Calculated properties

Pb₃SeTe₂ (P3̄m1) / vdW-DF3-opt2 / heat of formation -0.4 eV atom⁻¹
Rb2Na2Ag2SbP (Pm) / PET-MAD-S 1.6+D3(BJ) (machine-learned potential) (remark: without LO-TO splitting) / highest Γ-point phonon frequency 308 cm-1
GaCu₂AgS₄ (Pmn2₁), -1% uniaxial strain along [001] / r2SCAN-L / theoretical E_gap 0.0 eV
C49 TiSi₂ / PBEsol+DMFT / largest local d moment surviving at long times in the paramagnet 0.026 Bohr magnetons / largest unscreened (instantaneous) d-shell local moment 1.633 Bohr magnetons / quasiparticle mass enhancement factor m*/m_b 1.100
RhNiCu3Al5 (P4mm) / HSE06 / mean atomic volume 13 A^3/atom
C₆H₇BrO₃ (P1) / HSE06+BSE / binding energy E_bind of the lowest momentum-direct exciton 2.121 eV / spectral position of the lowest-energy bright exciton 4.777 eV / real part of the complex refractive index at 589 nm with excitonic effects 1.723
ScPd2Sb (P63/mmc) / HSE06 / mean atomic volume 19 A^3/atom
C20H13Br2Sb (P-1) / HSE06+D3 / theoretical E_gap 3.8 eV
WNiSe₄ (P2/c), -0.75% uniaxial strain along [100] / PBEsol / mean atomic volume 18 A^3/atom
Pt₉Ti₂Mg (P4/mmm) / PBEsol / mean atomic volume 15 A^3/atom
HgCdBeSe₃ (Cm) / HSE06 / density 6.311 g/cm3 / average distance from each atom to its closest neighbor 2.377 angstrom / unit cell dimension a 13.61 angstrom / cell parameter along the b axis 4.054 angstrom / c lattice constant 5.911 angstrom / β (conventional cell) 115.6 degrees
H₆VO₃F₃ (R3m), at 3 GPa / v2-sregTM / net magnetization 0.2 Bohr magnetons per atom
Mo₂WVSe₈ (Imm2) / rev-vdW-DF2 / density of states within about 0.4 eV of the Fermi energy 0.341 states/eV per atom
Ag₂Nb (P6/mmm) / PBEsol / C13 69.00 GPa / C44 42.09 GPa / polycrystalline Poisson's ratio ν (Hill average) 0.307 / polycrystalline longitudinal sound velocity 4.996 km s⁻¹ / transverse wave speed c_T in a polycrystalline solid 2.636 km s⁻¹ / θ_D from elastic constants 343.5 K
Al₂Ga₂Sc₃N₇ (R3m), +2.4% uniaxial strain along [11-20], other dimensions held / PET-OMat-S+D3(BJ) (machine-learned potential) / ΔE vs. the undeformed cell 7.534 meV per atom / uniaxial stress (tension positive) 9.922 GPa
ordered SnHg₃Se₃Te₀.₅S₀.₅ (Imm2) / PET-OMat-S (machine-learned potential) (remark: without LO-TO splitting) / highest Γ-point phonon frequency 189 cm-1
ordered TiS₀.₅Se₁.₅ (P2/m) / HSE06 (remark: doubtful: it includes the strain energy of another functional's geometry) / energy relative to the Pmm2 ordering -6.522 meV per atom
Fe₆MnGe (P6̄m2) / PBEsol (remark: doubtful) / spin polarisation in the vicinity of the Fermi level 3.95 % / maximum local spin moment 2.381 Bohr magnetons
HfNb2AlC2 (P63/mmc) / SOGGA / mean atomic volume 14 A^3/atom
Sr₄PBiS (I4mm), at 2 GPa / HSE06 / theoretical E_gap 1.2 eV
SnSi7 (R-3m) / PBEsol / mean atomic volume 21 A^3/atom
Ag₂LiSbCl₆ (R3) / WC / mean atomic volume 23 A^3/atom
Co₃WMn (Cc), on the lattice of TaWCo3 / GAM / net magnetization 1.3 Bohr magnetons per atom
Cr₂WNb (Fm3̄m) / r2SCAN / mean atomic volume 14 A^3/atom